Computed values

Q: What does EAM (force field) give for Au3Ag3Al2 in P-62m (remark: without LO-TO splitting)?
A: The highest Γ-point phonon frequency is 251 cm^-1.

Q: What does DFT-PBEsol give for SrMgCu2Ga2 in P-3m1 (remark: without LO-TO splitting)?
A: The highest Γ-point phonon frequency is 269 cm^-1.